crystal, symmetry, system, method, result
stannite Cu2HgSiTe4, #121, "Mn-on-Si substitution (Mn(Si)), 1 in 4", r2SCAN, cell length a 6.150 Å; c-axis length 11.91 Å; average bond length at the dopant site (4 nearest neighbors) 2.641 Å; relative variation of the volume per atom 0.484 %
Zr2NiSi3, #69, "Sc-on-Zr substitution (Sc(Zr)) (next to 2 Ni and 10 Si), 1 in 8", optB86b-vdW, mean density of states in a window of roughly ±0.4 eV centred on E_F 0.317 states/eV per atom